Simulation summary

crystal  system  functional  remark  result
a shorted capacitor of wurtzite Al0.67Sc0.33N (0001) between Al(111) electrodes  8 cation planes thick, ordered alloy with zigzag chains of the rarer cation, fcc Al strained to fit the film, abrupt single-domain model, with 1/3 N added for each outermost cation at its top interface, polarized toward the top interface, at the interface that the polarization points toward  r²SCAN+rVV10  not checked against measurements; an electrode reconstructed  interplanar distance from the film's interfacial cation layer to the nearest electrode plane 2.79 Å; rumpling of the electrode's first atomic plane 0.35 Å; area-normalized Bader charge of the adjacent half-electrode 5.26 e/nm²; avg. Bader charge, outermost film N -2.28 e; furthest extent of the film's nitrogen beyond its last cation layer towards the electrode 1.87 Å
ferroelectric orthorhombic (Pca2_1) HfO2(111) sandwiched between short-circuited Al(111) electrodes  6 cation planes thick, fcc Al strained to fit the film, abrupt single-domain model, polarization counted from cubic fluorite, at the interface that the polarization points toward  r²SCAN+rVV10  not checked against measurements  interplanar distance from the film's interfacial cation layer to the nearest electrode plane 2.94 Å; rumpling of the electrode's first atomic plane 0.44 Å; area-normalized Bader charge of the adjacent half-electrode 0.85 e/nm²; avg. Bader charge, outermost film O -1.42 e; furthest extent of the film's oxygen beyond its last cation layer towards the electrode 0.89 Å
shorted FeCAP made of (001)-oriented Pca21 Hf0.5Zr0.5O2 and Mo(111) electrodes  8 cation planes thick, ordered alloy, bcc Mo strained to fit the film, abrupt single-domain model, polarization counted from cubic fluorite, at the interface that the polarization points toward  r²SCAN+rVV10  not checked against measurements; the electrode is strained by up to 6.3%; an electrode reconstructed  interplanar distance from the film's interfacial cation layer to the nearest electrode plane 2.07 Å; rumpling of the electrode's first atomic plane 0.17 Å; area-normalized Bader charge of the adjacent half-electrode -0.65 e/nm²; avg. Bader charge, outermost film O -1.28 e; furthest extent of the film's oxygen beyond its last cation layer towards the electrode 0.70 Å
(001)-oriented polar orthorhombic ZrO2 (space group Pca2_1) between short-circuited nitrogen-terminated WN(0001) electrodes  8 cation planes thick, NiAs-type WN strained to fit the film, abrupt single-domain model, polarization counted from cubic fluorite, at the interface that the polarization points toward  r²SCAN+rVV10  not checked against measurements; the electrode is strained by up to 6.8%; an electrode reconstructed; the film reconstructed here  interplanar distance from the film's interfacial cation layer to the nearest electrode plane 2.14 Å; rumpling of the electrode's first atomic plane 1.38 Å; area-normalized Bader charge of the adjacent half-electrode -3.82 e/nm²; avg. Bader charge, outermost film O -1.26 e; furthest extent of the film's oxygen beyond its last cation layer towards the electrode 0.15 Å
shorted FeCAP made of (001)-oriented Pca21 Hf0.5Zr0.5O2 and W(110) electrodes  8 cation planes thick, ordered alloy, bcc W strained to fit the film, abrupt single-domain model, polarization counted from cubic fluorite, with 1/2 O added for each outermost cation at its top interface, polarized away from the top interface, at the interface that the polarization points toward  r²SCAN+rVV10  not checked against measurements  interplanar distance from the film's interfacial cation layer to the nearest electrode plane 2.55 Å; rumpling of the electrode's first atomic plane 0.32 Å; area-normalized Bader charge of the adjacent half-electrode -0.04 e/nm²; avg. Bader charge, outermost film O -1.26 e; furthest extent of the film's oxygen beyond its last cation layer towards the electrode 0.90 Å
shorted SrRuO3(001)/BaTiO3(001)/SrRuO3(001) MFM stack (tetragonal P4mm ferroelectric, RuO2 electrode termination)  17 cation planes thick, ending in BaO, cubic perovskite SrRuO3 strained to fit the film, abrupt single-domain model, with Sr in place of all the outermost cations at its top interface, polarized away from the top interface, at the interface that the polarization points toward  r²SCAN+rVV10  not checked against measurements  interplanar distance from the film's interfacial cation layer to the nearest electrode plane 1.98 Å; rumpling of the electrode's first atomic plane 0.04 Å; area-normalized Bader charge of the adjacent half-electrode -1.79 e/nm²; avg. Bader charge, outermost film O -1.19 e; furthest extent of the film's oxygen beyond its last cation layer towards the electrode -0.10 Å
(001)-oriented polar orthorhombic Hf0.5Zr0.5O2 (space group Pca2_1) between short-circuited molybdenum-terminated MoN(0001) electrodes  8 cation planes thick, ordered alloy, NiAs-type MoN strained to fit the film, abrupt single-domain model, polarization counted from cubic fluorite, at the interface that the polarization points toward  r²SCAN+rVV10  not checked against measurements; the electrode is strained by up to 8.1%  interplanar distance from the film's interfacial cation layer to the nearest electrode plane 2.61 Å; rumpling of the electrode's first atomic plane 0.11 Å; area-normalized Bader charge of the adjacent half-electrode -0.40 e/nm²; avg. Bader charge, outermost film O -1.24 e; furthest extent of the film's oxygen beyond its last cation layer towards the electrode 0.48 Å
wurtzite Al0.75Sc0.25N(0001) film sandwiched between two Cu(111) electrodes under short-circuit boundary conditions  8 cation planes thick, ordered alloy with zigzag chains of the rarer cation, fcc Cu strained to fit the film, abrupt single-domain model, at the interface that the polarization points away from  r²SCAN+rVV10  not checked against measurements  interplanar distance from the film's interfacial cation layer to the nearest electrode plane 2.49 Å; rumpling of the electrode's first atomic plane 0.32 Å; area-normalized Bader charge of the adjacent half-electrode 2.80 e/nm²; avg. Bader charge, outermost film N -2.00 e; furthest extent of the film's nitrogen beyond its last cation layer towards the electrode 0.67 Å
a shorted capacitor of wurtzite Al0.67Sc0.33N (0001) between Pt(111) electrodes  8 cation planes thick, ordered alloy with zigzag chains of the rarer cation, fcc Pt strained to fit the film, abrupt single-domain model, with 1/3 N added for each outermost cation at its top interface, polarized toward the top interface, at the interface that the polarization points toward  r²SCAN+rVV10  not checked against measurements  interplanar distance from the film's interfacial cation layer to the nearest electrode plane 2.71 Å; rumpling of the electrode's first atomic plane 0.13 Å; area-normalized Bader charge of the adjacent half-electrode -1.57 e/nm²; avg. Bader charge, outermost film N -1.90 e; furthest extent of the film's nitrogen beyond its last cation layer towards the electrode 1.72 Å
a shorted capacitor of tetragonal (P4mm) BaTiO3 (001) between Rh(001) electrodes  16 cation planes thick, ending in TiO2 below and BaO above, fcc Rh strained to fit the film, abrupt single-domain model, polarized toward the top interface, reached by spontaneous reversal from the opposite polarity, at the interface that the polarization points away from  r²SCAN+rVV10  not checked against measurements  interplanar distance from the film's interfacial cation layer to the nearest electrode plane 2.12 Å; rumpling of the electrode's first atomic plane 0.00 Å; area-normalized Bader charge of the adjacent half-electrode 1.01 e/nm²; avg. Bader charge, outermost film O -1.16 e; furthest extent of the film's oxygen beyond its last cation layer towards the electrode 0.08 Å
zero-bias junction of w-AlN(0001) with Ti-terminated TiN(111) on both sides  12 cation planes thick, rock-salt TiN strained to fit the film, abrupt single-domain model, at the interface that the polarization points away from  r²SCAN+rVV10  not checked against measurements  interplanar distance from the film's interfacial cation layer to the nearest electrode plane 2.62 Å; rumpling of the electrode's first atomic plane 0.00 Å; area-normalized Bader charge of the adjacent half-electrode 5.34 e/nm²; avg. Bader charge, outermost film N -2.28 e; furthest extent of the film's nitrogen beyond its last cation layer towards the electrode 0.58 Å
zero-bias junction of w-Al0.67Sc0.33N(0001) with Rh-terminated RhAl(001) on both sides  8 cation planes thick, ordered alloy with zigzag chains of the rarer cation, CsCl-type RhAl strained to fit the film, abrupt single-domain model, at the interface that the polarization points away from  r²SCAN+rVV10  not checked against measurements; the electrode is strained by up to 5.3%  interplanar distance from the film's interfacial cation layer to the nearest electrode plane 2.45 Å; rumpling of the electrode's first atomic plane 0.18 Å; area-normalized Bader charge of the adjacent half-electrode 1.45 e/nm²; avg. Bader charge, outermost film N -1.91 e; furthest extent of the film's nitrogen beyond its last cation layer towards the electrode 0.67 Å
zero-bias junction of w-Al0.75Sc0.25N(0001) with N-terminated TaN(111) on both sides  8 cation monolayers, zigzag-chain minority-cation order, rs-TaN epitaxially strained to the film, abrupt interfaces, single-domain state, values for the interface that P points toward  r²SCAN+rVV10  not checked against measurements; an electrode reconstructed  interplanar distance from the film's interfacial cation layer to the nearest electrode plane 1.95 Å; rumpling of the electrode's first atomic plane 0.14 Å; area-normalized Bader charge of the adjacent half-electrode -4.73 e/nm²; avg. Bader charge, outermost film N -2.25 e; furthest extent of the film's nitrogen beyond its last cation layer towards the electrode -0.51 Å
short-circuited capacitor of (001)-oriented monoclinic Hf0.5Zr0.5O2 (space group P21/c) with (0001)-oriented ruthenium electrodes  8 cation planes thick, ordered alloy, clamped to the polar phase's lattice, twofold axis a along the polar phase's long axis, hcp Ru strained to fit the film, abrupt single-domain model, at the wider of its two interfaces  r²SCAN+rVV10  not checked against measurements; the electrode is strained by up to 5.9%  interplanar distance from the film's interfacial cation layer to the nearest electrode plane 2.79 Å; rumpling of the electrode's first atomic plane 0.25 Å; area-normalized Bader charge of the adjacent half-electrode 0.52 e/nm²; avg. Bader charge, outermost film O -1.23 e; furthest extent of the film's oxygen beyond its last cation layer towards the electrode 1.07 Å
short-circuited Au(001)/KNbO3(001)/Au(001) capacitor with a tetragonal P4mm film  17 cation planes thick, ending in NbO2, fcc Au strained to fit the film, abrupt single-domain model, at the interface that the polarization points toward  r²SCAN+rVV10  not checked against measurements  interplanar distance from the film's interfacial cation layer to the nearest electrode plane 2.89 Å; rumpling of the electrode's first atomic plane 0.02 Å; area-normalized Bader charge of the adjacent half-electrode -0.80 e/nm²; avg. Bader charge, outermost film O -1.20 e; furthest extent of the film's oxygen beyond its last cation layer towards the electrode 0.10 Å
shorted SrRuO3(001)/PbTiO3(001)/SrRuO3(001) MFM stack (tetragonal P4mm ferroelectric, SrO electrode termination)  17 cation planes thick, ending in TiO2, cubic perovskite SrRuO3 strained to fit the film, abrupt single-domain model, with Hf in place of all the outermost cations at its top interface, polarized toward the top interface, at the interface that the polarization points toward  r²SCAN+rVV10  not checked against measurements  interplanar distance from the film's interfacial cation layer to the nearest electrode plane 2.19 Å; rumpling of the electrode's first atomic plane 0.40 Å; area-normalized Bader charge of the adjacent half-electrode -1.26 e/nm²; avg. Bader charge, outermost film O -1.34 e; furthest extent of the film's oxygen beyond its last cation layer towards the electrode -0.38 Å